First-principles data

Within transition-state theory on HSE06-D3(BJ)//r2SCAN+rVV10 with a CCSD(T) cluster correction, the reaction O-GeF3* + H2O → O-GeF2(OH)* + HF (co-reactant's ligand exchange; following O-H* + GeF4 → O-GeF3* + HF; the grafted Ge is bonded to one O of the surface) on (101) surface of α-cristobalite SiO2 with 4.9 Q³ silanols per nm² (periodic cell with a 1.63 nm² cross section) (remark: r2SCAN+rVV10 missed its lab check on barriers; a higher saddle may lie on the way; the products lie above the transition state) is found to have a common logarithm of the rate coefficient in s⁻¹ for reaction from the adsorbed state at T = 300 °C of 8.4 and a common logarithm of the rate coefficient in s⁻¹ for reaction from the adsorbed state at T = 400 °C of 8.9.
The etch step (*N)ZrF3 + HF(g) + H2O(g) → *NH + H2O(g) + ZrF4(g) (HF breaking the last Zr-N back bond, with H2O as the proton's relay; once the site has reacted with 2 HF; Zr in place of the reacting Si atom; the site also has a dative bond to *NH2) on β-Si3N4(0001) with 6.0 NH2 and 6.0 NH per nm² (1.50 nm² cell) was studied in transition-state theory on HSE06-D3(BJ)//r2SCAN+rVV10 (remark: r2SCAN+rVV10 missed its lab check on barriers; a higher saddle may lie on the way; the products lie above the transition state), where its common logarithm of the rate coefficient in s⁻¹ for crossing the barrier from the adsorbed state at 25 °C equals -6.3, its common logarithm of the rate coefficient in s⁻¹ for crossing the barrier from the adsorbed state at 250 °C equals 1.7 and its common logarithm of the rate coefficient in s⁻¹ for crossing the barrier from the adsorbed state at 600 °C equals 5.9.